SiMe3(NMe2) adsorbed on fluorinated bixbyite In2O3(111), with 10.1 F per nm², associative (non-dissociative) adsorption at 0.56 nm⁻²; r2SCAN+rVV10 (remark: one of several forms of this termination); shortest bond from adsorbate N to surface In: 2.36 Å; largest change in d(Si–N) from the free to the adsorbed molecule: 0.110 Å; largest change in d(C–N) from the free to the adsorbed molecule: 0.044 Å; largest change in d(Si–C) from the free to the adsorbed molecule: -0.011 Å